According to BEEF-vdW, intermetallic Mn₃Fe₃Co₂Ni₂ in P4mm, #99 (remark: doubtful) has an E_f of 0.04 eV per atom.

At the DFT (LDA) level, gold gallium telluride (AuGaTe₂) in I-42d, #122 shows an E_f of -0.04 eV per atom.

At the r2SCAN+SOC level, C₂P₂Ta₃V in P-3m1, #164 (remark: doubtful: it includes the strain energy of another functional's geometry) shows an E_f of -0.83 eV per atom.

According to DFT-PBEsol, cubic quadruple perovskite LaMn₇O₁₂ has an E_f of -1.96 eV per atom.

According to DFT (LDA), Sc6RuSe2 in P-62m (remark: doubtful: it includes the strain energy of another functional's geometry) has an E_f of -0.90 eV per atom.

According to MACE-MPA-0+D3(BJ) (machine-learned potential), In₂MgSSeTe₂ in P1, #1 (P1 ordering, 50% unlike pairs) has an E_f of -0.60 eV per atom.

According to DFT-PBEsol, calcium chromium fluoride (CaCrF₆) in R-3m, #166 has an E_f of -2.97 eV per atom.

At the DFT-PBEsol level, lithium mercury aluminum selenide (LiHg₂AlSe₄) in I-4, #82 shows an E_f of -0.63 eV per atom.

At the WC level, B₂PbSe₄ in I422, #97 shows an E_f of -0.28 eV per atom.

At the DFT-r2SCAN level, intermetallic AgCu₆ in R-3m, #166 shows an E_f of 0.10 eV per atom.

At the PET-MAD-S 1.6 (machine-learned potential) level, intermetallic YZnGa in Imm2, #44 (remark: doubtful) shows an E_f of -0.68 eV per atom.

According to optPBE-vdW, Ga₂Mg₂S₂Se₃ in P-3m1, #164 has an E_f of -1.05 eV per atom.

According to DFT-HSE06, intermetallic MoIr₂Co in Amm2, #38 (remark: doubtful) has an E_f of -0.28 eV per atom.

According to rMS-RPBEl, titanium chromium nitride (TiCrN) in P4/nmm, #129 has an E_f of -1.00 eV per atom.

According to DFT-HSE06, Ca3PbSe4 in Imma has an E_f of -1.80 eV per atom.

According to MS2, intermetallic Ag₃In₂ in P-3m1, #164 (remark: doubtful: it includes the strain energy of another functional's geometry) has an E_f of -0.04 eV per atom.